rutile (titanium dioxide), point defect Ga_Ti, charge 0, spin 1/2, about C1 symmetry, nucleus: Ti with 6 O at 1.91 to 2.02 Å, 4.57 Å from the atom with the most spin by r2SCAN on HSE06 geometries (remark: in a test radical the isotropic part was over 25% off the all-electron value) => ⁴⁷Ti isotropic hyperfine coupling constant -0.23 MHz, axial component of the ⁴⁷Ti hyperfine tensor, (A∥ − a_iso)/2 -0.15 MHz